DFT results

- Ru2Cl3Br3 (Pm), +1% biaxial strain in the (001) plane: PBE+D3(BJ) longest distance from Ru to its first shell of neighbours 2.499 Å, strain normal to the (001) plane -0.643 %
- PtRu$_3$ (Pmm2), +1.6% uniaxial strain along [010]: PBEsol longest distance from Ru to its first shell of neighbours 2.742 Å, mean transverse strain -0.415 %
- RuB$_2$ (Pmmn), +1.6% biaxial strain in the (001) plane: r2SCAN longest distance from Ru to its first shell of neighbours 2.270 Å, strain normal to the (001) plane -0.627 %
- CoRhRuNb (Pmmm), +3% biaxial strain in the (001) plane: PBEsol longest distance from Ru to its first shell of neighbours 2.729 Å, strain normal to the (001) plane -2.790 %